First-principles data

amorphous InGaZnO4 of low density (5.24 g/cm³), O atom (of a hydroxyl; neighbours Ga at 2.09 Å (which has 5 O), Ga at 2.10 Å (5 O), Zn at 2.15 Å (4 O); H at 0.968 Å; 0.97 Å from the defect) at interstitial H (charge +1; as a hydroxyl; nearest metals Ga at 2.4 Å, Ga at 2.5 Å, Ga at 2.5 Å, Ga at 2.6 Å and Zn at 2.8 Å); LAK on r²SCAN geometries (remark: such values missed their lab check; a learned potential made the glass); quadrupole coupling C_Q of ¹⁷O: -6.25 MHz; field-gradient asymmetry η: 0.57